First-principles data

Formula  Case  Method  Remark  Result
clean (110)-oriented NiAl surface  B atom (in B2H5; bonded to 3 H and B, and to Ni and Al of the surface) of reacted B2H6 (split into B2H5 (on Al and Ni) and H (on Ni)), coverage 1.08 × 10¹⁴ cm⁻²  r2SCAN+rVV10  other products may be lower  length of the shortest boron–hydrogen bond 1.20 Å; largest bonded B–H distance 1.35 Å; d(B–B) 1.79 Å; distance from adsorbate B to the bonded surface Ni atom 2.09 Å; distance from adsorbate B to the bonded surface Al atom 2.32 Å; height z (z = 0 at the top heavy atom of the adsorbate-free surface) 1.8 Å
hydroxylated monoclinic HfO2(-111) surface (2.3 terminal OH/nm², 2.3 bridging OH/nm²)  B atom (in B2H6; bonded to 3 H, and to O of the surface) of reacted B2H6 (rearranged), coverage 0.76 × 10¹⁴ cm⁻²  r2SCAN+rVV10  other products may be lower  length of the shortest boron–hydrogen bond 1.19 Å; largest bonded B–H distance 1.35 Å; distance from adsorbate B to the bonded surface O atom 1.46 Å; height z (z = 0 at the top heavy atom of the adsorbate-free surface) 0.9 Å
hydroxylated alpha-phase Al2O3 (0001) with 15.3 × 10¹⁴ bridging OH groups per cm²  B atom (in B2H5; bonded to 4 H and B) of the adsorbed product of the step O-H* + B2H6 → O-B2H5* + H2, coverage 0.73 × 10¹⁴ cm⁻²  r2SCAN+rVV10  the product may have lower forms  length of the shortest boron–hydrogen bond 1.19 Å; largest bonded B–H distance 1.28 Å; d(B–B) 1.80 Å; height z (z = 0 at the top heavy atom of the adsorbate-free surface) 2.7 Å